Calculated properties

Calculations on SbPO4 (No. 141) with r2SCAN yield a computed Eg of 4.21 eV.
With r2SCAN+rVV10, we obtain for LuPtH (No. 194) (remark: without spin-orbit coupling) a computed Eg of 0.00 eV.